{"formula": "Sc3RuCu2", "sg": "#123", "xc": "DFT-r2SCAN", "3d orbital population per Sc atom (occupied states)": 1.9, "Sc 3d-band center vs. E_F (occupied states) [eV]": -1.99, "4d orbital population per Ru atom (occupied states)": 7.6, "Ru 4d-band center vs. E_F (occupied states) [eV]": -2.09, "3d orbital population per Cu atom (occupied states)": 9.7, "Cu 3d-band center vs. E_F (occupied states) [eV]": -3.36}
{"formula": "Tl3Nd3NpS8", "sg": "#166", "xc": "r2SCAN+rVV10", "n-type DOS effective mass [m_e]": 5.3, "N_C (300 K) [cm⁻³]": 3e+20, "splitting between the lowest CB and the next like-spin CB [eV]": 0.03, "m_h* [m_e]": 0.43, "density of states effective mass of holes [m_e]": 0.45, "effective density of states for holes at T = 300 K [cm⁻³]": 7.6e+18}
{"formula": "KAc(SeO3)2", "sg": "#148", "xc": "r2SCAN+SOC", "VB spin splitting [meV]": 0.00, "k-linear spin-splitting coefficient of the valence band [eV Å]": 0.00, "conduction band spin-splitting energy [meV]": 0.00, "conduction band spin splitting parameter α_c [eV Å]": 0.00}
{"formula": "Ga2SiSe", "sg": "#122", "xc": "DFT-r2SCAN", "shortest Ga–Si bond length [Å]": 2.38, "shortest Ga–Se bond length [Å]": 2.56}
{"formula": "Nb12SnSb3", "sg": "#47", "case": "121Sb Mössbauer parameters", "xc": "DFT-r2SCAN", "average isomer shift relative to InSb [mm/s]": 3.27}
{"formula": "Y8Ge3Te4Se", "sg": "#166", "xc": "r2SCAN+rVV10", "absorption cross section per particle volume (C_abs/V) for a small sphere immersed in water, 400 to 700 nm [μm²/μm³]": 14, "absorption cross section per particle volume (C_abs/V) for a small sphere immersed in water, 700 to 1350 nm [μm²/μm³]": 5.8}
{"formula": "Sr2LaZn2", "sg": "#127", "xc": "DFT-r2SCAN", "remark": "metallic, and in good metals electrons carry most of the heat", "ratio of bulk to shear moduli (K/G)": 1.73, "v_l [km/s]": 3.36, "S-wave velocity V_S [km/s]": 1.92, "Debye sound velocity v_D [km/s]": 2.13, "Θ_D [K]": 199, "minimum lattice thermal conductivity [W/m·K]": 0.39}
{"formula": "Ca6PuO8", "sg": "#225", "xc": "r2SCAN+U", "valence band edge splitting ΔE_v between spin channels [eV]": 1.71, "spin splitting between the conduction band edges [eV]": 0.95}